β-Si3N4 (0001) covered by 6.0 F and 6.0 NH per square nanometre, C atom (bonded to 3 H and C; one of 2 alike) of intact adsorbed AlMe2(OiPr), coverage 0.67 per nm² / PBEsol ΔSCF on r2SCAN+rVV10 geometries (remark: its lab check passed, but had no case like this; at best metastable, as a reacted form is lower) / C 1s BE (vs. E_vac of the adsorbate-free surface, one-point calibration to experiment) 289.51 eV
gaseous IrF, name: iridium monofluoride / G0W0@ωB97X-D3(BJ)//ωB97X-D3(BJ) (remark: not checked against measurements) / binding energy of occupied level 13 counted down from the HOMO, degenerate levels counted once 35.0 eV
amorphous InGaZnO4 (cooled at 270 K/ps), O atom (bonded to 1 In, 1 Ga and 2 Zn; 2.81 Å from the defect) at two interstitial H from a split H2 (charge 0; as one H on metal and a hydroxyl; the metals nearest to either H are Zn at 1.7 Å, In at 2.1 Å, Zn at 2.5 Å, Zn at 2.5 Å and In at 2.7 Å) / LAK on r2SCAN geometries (remark: such values missed their lab check; a learned potential made the glass) / ¹⁷O quadrupolar coupling constant C_Q 5.15 MHz
clean (110) surface of tantalum, C atom (in C2H5Zn; bonded to 3 H and C) of reacted ZnEt2 (split into C2H5Zn (on Ta) and C2H5 (on Ta)), coverage 0.81 per nm² / r2SCAN on r2SCAN+rVV10 geometries (remark: other products may be lower) / ground-state q_Bader(C) -0.03 e
4H-CSi [No. 186], Ag replacing Si (Ag_Si), 4H polytype, charge +1, spin 1, on the hexagonal site of Si, about C1 symmetry, nucleus: Si with 4 C at 1.85 to 1.88 Å, 1.85 Å from the atom with the most spin / PBEsol on HSE06 geometries (remark: the isotropic part lacks core polarization) / isotropic hyperfine constant a(²⁹Si) 6.55 MHz / b(²⁹Si) (A∥ = a + 2b) 0.06 MHz
ZnO (P63mc) with B on 1.39% of the Zn sites (5.9×10²⁰ cm⁻³), periodic array of neutral dopants, at the undoped r2SCAN lattice, no spin-orbit coupling / TASK on r2SCAN geometries (remark: not checked against measurements) / number of delocalised electrons contributed per dopant 1
cubic O3Sc2 [No. 206], O vacancy (V_O), net spin 0 μB at charge 0 and 1 μB at charge -1 / HISS (remark: such values missed their lab check) / free-to-bound emission linewidth at 0 K (hole capture in charge state -1) 0.55 eV
AlN, Be-Si pair (Be_Al–Si_Al), charge 0, atom: Be with 4 N at 1.79 to 2.01 Å, part of the defect / PBEsol ΔSCF on r2SCAN geometries (remark: such values missed their lab check, which had only other elements) / Be 1s XPS chemical shift vs. Be on the Al site (q = -1) 0.66 eV